Computed values

InP, Cu at an interstitial site, charge state +1; DFT-PBEsol (remark: rough, as an atom is too loosely held to be harmonic); stretching force constant between Cu and P (the 3 nearest P): 2.2 eV/Å²; stretching force constant between Cu and In (the 3 nearest In): 1.8 eV/Å²; stretching force constant between Cu and P (the 4th nearest P): -0.4 eV/Å²; stretching force constant between Cu and In (the 4th to 6th nearest In): 0.4 eV/Å²